Computed values

crystal; symmetry; case; method; remark; result
Al; Fm-3m; randomly placed Cu atoms on Al sites, 25.0 per 100 lattice sites; PBEsol; -; "mass per unit volume 4.07 g/cm3; ΔV/V0 vs. the defect-free crystal with equal site count (uncertainty ≥ 0.5 percentage points) -9.1 %"
clean (110) surface of tungsten; -; "surface W atom (bonded to 10 W, and to N and Ta of the adsorbate; 0.2 Å above the adsorbate-free surface's top heavy atom) beside the adsorbed product of the step Ta(NMe2)5 → Ta(NMe2)4* + NMe2*, θ = 0.88 nm⁻²"; r²SCAN ΔSCF on r²SCAN+rVV10 geometries; "its lab check passed, but had no case like this; the product may have lower forms"; "W 4f7/2 core-level binding energy relative to EF (calibrated against one experimental peak) 31.20 eV; XPS chemical shift of W 4f7/2 from the substrate component -0.19 eV; initial-state component of the W 4f7/2 binding energy shift with respect to the substrate line -0.07 eV; W 4f7/2 core-level shift from the substrate line (final-state part only) -0.12 eV"
RhAl; Pm-3m; in tension along [110], other stresses relaxed; PBEsol; "the same calculation in r2SCAN missed its lab check; in r2SCAN an instability sets in before the peak"; ideal tensile strength σ_ideal at the first Cauchy stress maximum 33.8 GPa
the transition state of the gas-phase protolysis Al(C2H5)(CH3O)2 + CH3OH → Al(CH3O)3 + C2H6; -; singlet path; ωB97X-D3(BJ); -; "length of the forming H–C bond 1.49 angstrom; Mayer bond order (MBO) of the H–C bond being formed 0.35"
diamond cubic silicon; -; As_Si–Se_Si center, charge 0, spin 1/2, about C3v symmetry, nucleus: Se with 3 Si at 2.41 Å, part of the defect, 2.41 Å from the atom with the most spin; HSE06; "probably depends on the cell's size; the isotropic part lacks core polarization; in a test radical the isotropic part was over 25% off the all-electron value"; "principal value of A(⁷⁷Se) with the smallest absolute value 971 MHz; principal Se-77 HFCC of intermediate magnitude 971 MHz; largest-magnitude principal value of the ⁷⁷Se hyperfine tensor 1013 MHz"
W_i (intralayer) in free-standing monolayer 2H-MoS2; -; -; HSE06; "the same atoms are lower as another defect; not checked against measurements"; E_form (neutral, bcc W reference) 5.00 eV
substitutional Mn on the Si site at the coherent C54 TiSi2(001)/O-terminated α-quartz SiO2(0001) interface; -; on Si site 1.5 Å from the interface plane, solute coverage 1 atom/0.59 nm², coincidence of 1:1 surface cells, twist angle 0.1°, in-plane strain in SiO2 of -2.9% and -3.4%, axes ordered a < b < c; r2SCAN; "not checked against measurements; an idealized interface, with no sites tried inside the SiO2"; bulk-to-segregation-site energy difference for the solute, substitutional in bulk TiSi2 as reference (negative = exothermic segregation) -0.65 eV
indium on the hafnium site near the interface of a-HfO2 on a-In3GaZn2O8; -; a-HfO2 side, 0.7 Å from interface 2, site with 8 O nearest neighbors; HSE06; "one site in one model; includes a wider rearrangement of the stack; involves a charge at which the stack's own anions bond to each other; this method missed its lab check; includes rebonding"; configuration coordinate displacement ΔQ for the +1/-1 transition 18.0 amu^½ Å
cobalt (Co); P63/mmc; unsupported (0001) film with a thickness of 1.19 nm, made, slab of 6 atomic layers, ordered F adlayer (9.6 atoms/nm²) on the top surface, 300 K, transport along [1-100]; r²SCAN on rescaled PBEsol geometries; not checked against measurements; "ballistic conductance per unit width 13.7 G₀/nm; ballistic conductance per unit area 0.882 ×10¹⁵ S/m²; area-normalized ballistic conductance relative to bulk 0.857; conductivity normalised by its bulk value at the same constant τ 0.917; G↑/(G↑ + G↓) in the ballistic limit (↑ = majority spin) 55 %"
the reaction CH3OH* → CH3O* + H* on Ru(0001) precovered with 5.9 CO per nm²; -; 1.02 nm² cell; rev-vdW-DF2; this method missed its lab check on clean surfaces' barriers; "ETS − EIS, with the adsorbed reactant as initial state 0.98 eV; reverse activation energy relative to the separately adsorbed products 1.51 eV; difference in gas-referenced transition-state energy between the covered and clean surfaces (covered − clean) -0.06 eV"
(-111)-oriented monoclinic HfO2 after surface hydroxylation (2.3 × 10¹⁴ terminal and 2.3 × 10¹⁴ bridging OH groups/cm²); -; "C atom (in C11H19O2; bonded to 4 C; one of 2 alike) of reacted 2,2,6,6-tetramethyl-3,5-heptanedione (enol) (split into C11H19O2 (on Hf) and H (on O)), θ = 0.57 nm⁻²"; HSE06 ΔSCF on r²SCAN+rVV10 geometries; "not checked against measurements; other products may be lower"; core-level C 1s binding-energy shift (relative to C bonded to 4 C in gaseous Hthd, a mean over 2 such atoms) -0.29 eV
reaction Rh(EtCp)(chd)* → Rh(chd)* + (EtCp)* on Rh(211) precovered with 11.2 H per nm²; -; 1.78 nm² cell, chd: 1,3-cyclohexadiene; optB88-vdW//rev-vdW-DF2; "the same calculation in rev-vdW-DF2 missed its lab check on clean surfaces' barriers; the saddle has no imaginary mode on a rigid slab; an earlier saddle may be higher"; "ETS − EIS, with the adsorbed reactant as initial state 0.15 eV; transition-state energy referenced to the vapour-phase reactant -2.55 eV"
bare (110) face of In0.5Ga0.5As; -; C atom (bonded to H and 2 C) of intact adsorbed acetylacetone (enol), θ = 0.69 nm⁻²; r²SCAN on r²SCAN+rVV10 geometries; the alloy is an ordered stand-in; ground-state Bader charge of C 0.09 e
α-Al2O3(0001) hydroxylated to 15.3 bridging OH/nm²; -; "reaction O-H* + (O)2Ta(NMe2)3* → (O)3Ta(NMe2)2* + HNMe2 (later ligand exchange; following O-H* + Ta(NMe2)5 → O-Ta(NMe2)4* + HNMe2 and then O-H* + O-Ta(NMe2)4* → (O)2Ta(NMe2)3* + HNMe2; the grafted Ta is bonded to two O and one OH of the surface), cell area 1.37 nm²"; r²SCAN+rVV10; this method missed its lab check on barriers; "activation energy 0.40 eV; reverse barrier height measured from the adsorbed product state 0.00 eV"
Al(C2H5)2Cl on Al-terminated gamma-TiAl(110); -; -; detailed balance with unit sticking on optB88-vdW//rev-vdW-DF2; "the same calculation in rev-vdW-DF2 missed its lab check on binding energies; some starts fell apart, so it may be short-lived"; log10 of the desorption rate constant in s⁻¹ at 200 °C 2.8
fluorinated beta-Ga2O3(010), 11.6 F/nm²; -; ligand transfer F* + SiH4 → H* + SiH3F, which hands H to a top Ga atom (originally bonded to 3 F and 2 O), 1.37 nm² supercell; transition-state theory on HSE06-D3(BJ)//r²SCAN+rVV10; "r2SCAN+rVV10 missed its lab check on barriers; the surface is metastable, as it has a lower form"; "log10 of the rate per vacant site in s⁻¹ for barrier crossing from the gas phase, 1 Torr and 150 °C 4.3; log10 of the rate per vacant site in s⁻¹ for barrier crossing from the gas phase, 1 Torr and 250 °C 4.0; log10 of the rate per vacant site in s⁻¹ for barrier crossing from the gas phase, 1 Torr and 350 °C 3.8; log10 k (k in s⁻¹) at 150 °C, starting from the adsorbed state 7.6; log10 k (k in s⁻¹) at 250 °C, starting from the adsorbed state 8.6; log10 k (k in s⁻¹) at 350 °C, starting from the adsorbed state 9.2"
amorphous SiOCN (hydrogen content 11 at.%, cell composition Si40O40N18C10H14); -; reaction Si-N + CH3OH → Si-OCH3 + H-N of one molecule with one Si-N bond, on average for 3 bonds taken as representative; rev-vdW-DF2 on r²SCAN+rVV10 geometries; "the same calculation in r2SCAN+rVV10 missed its lab check on reaction energies; the glass is a bond-switching model; at some sites the attacked bond doesn't fully break"; net reaction energy E_rxn (reference: molecule in vacuum and empty glass matrix, negative values favorable) 1.28 eV
wurtzite aluminum nitride; P63mc; point defect Ni_Al, charge -1, spin 1, about Cs symmetry, nucleus: Al with 4 N at 1.83 to 1.91 Å, 3.13 Å from the atom with the most spin, mean of 2 alike; PBEsol on HSE06 geometries; -; "²⁷Al nuclear quadrupole coupling constant (NQCC) -4.82 MHz; atomic spin population (Voronoi partitioning) 0.000 electrons"
ordinary Al–O bond near the interface between the Al2O3 film and the As-terminated In0.5Ga0.5As(001) surface; -; 1.0 Å into the amorphous Al2O3 from interface 1, the upper As-terminated (001) face of In0.5Ga0.5As against Al2O3, total charge 0, reaction: Al-O + NH3 → Al-NH2 + H-O; HSE06; "one path at one site in one model; the bonds that change differ from those named; an end point may not be fully relaxed; not checked against measurements"; ΔE‡ (forward) 2.85 eV
TiSi2; Fddd; free-standing 1.24 nm thick (010) film, with a the shortest axis and c the longest, 18 atomic layers, both faces Si-terminated and cut 0.72 Å above the next Ti layer, with 4.9 H atoms/nm² adsorbed in an ordered layer on the top face, 300 K, current along [10-1]; RPBE on rescaled r²SCAN geometries; not checked against measurements; "G_ball/W (ΔEF = -0.2 eV) 6.74 G₀/nm; G_ball/W (ΔEF = -0.1 eV) 5.92 G₀/nm; G_ball/W (ΔEF = +0.1 eV) 6.05 G₀/nm; G_ball/W (ΔEF = +0.2 eV) 5.90 G₀/nm"
In-Zn-O in the amorphous phase (In:Zn at. ratio 2:1); -; "metal with a share of the trapped electrons at an O vacancy holding one H (charge -1; with two electrons trapped on metals)"; LAK on r²SCAN geometries; "such values missed their lab check; a learned potential made the glass; most sites may ionize in a larger cell; some sites aren't minima in HSE06; some sites include a lasting rearrangement of the glass; most sites are probably less stable than at charge +1"; "zinc-67 quadrupolar coupling magnitude C_Q averaged across 5 sites where the atom is zinc 20.8 MHz; smallest magnitude of C_Q = e²qQ/h for ⁶⁷Zn among 5 sites where the species is Zn 10.5 MHz; highest absolute value of C_Q(⁶⁷Zn) across 5 Zn-occupied sites 30.1 MHz; standard deviation (1σ) of the magnitude of the ⁶⁷Zn quadrupolar coupling constant C_Q over 5 Zn sites 8.7 MHz"
gas-phase dissociative ionization e⁻ + IrCp(NH3) → Ir(NH3) + Cp⁺ + 2 e⁻; -; -; CCSD(T)//ωB97X-D3(BJ); not checked against measurements; thermodynamic threshold energy at 0 K 12.00 eV
a-InGaZnO (In:Ga:Zn = 1:2:1); -; "O atom (of a hydroxyl; neighbours Ga at 1.93 Å (which has 5 O), Ga at 1.93 Å (4 O); H at 0.970 Å; 0.97 Å from the defect) at interstitial H (charge +1; as a hydroxyl; nearest metals Ga at 2.5 Å, Ga at 2.5 Å, Zn at 2.9 Å, In at 3.0 Å and In at 4.0 Å), convolved with a 1 eV broadening function, energies calibrated on the observed peak of ZnO"; LAK with a full core hole on r²SCAN geometries; "not checked against measurements; a learned potential made the glass; includes a lasting rearrangement of the glass"; "σ_peak (O K-edge absorption, 1st of 2 peaks) 1.34 Mb; oxygen K-edge photoabsorption cross section at peak 2 of 2 1.33 Mb"
reaction AlH2(hfac)* → AlH2* + hfac* on Al/Cu-terminated η2-CuAl(001) (axes b < c < a); -; hfac: hexafluoroacetylacetonate; r²SCAN+rVV10//rev-vdW-DF2; "the same calculation in rev-vdW-DF2 missed its lab check; only an estimate, as no saddle converged"; "ETS − EIS, with the adsorbed reactant as initial state 1.38 eV; transition-state energy referenced to the vapour-phase reactant -2.30 eV"